First-principles data

When SrAu2Ga5 (space group #12) is calculated with r2SCAN meta-GGA, the C11 is 122 GPa, the C12 is 64.3 GPa, the C13 is 53.0 GPa, the C22 is 123 GPa, the C23 is 44.4 GPa and the C33 is 78.7 GPa.
When CsMgAsO4·6H2O (space group F-43m) is calculated with r2SCAN meta-GGA (remark: elastically unstable), the C11 is 50.0 GPa, the C12 is 44.5 GPa and the C44 is -0.8 GPa.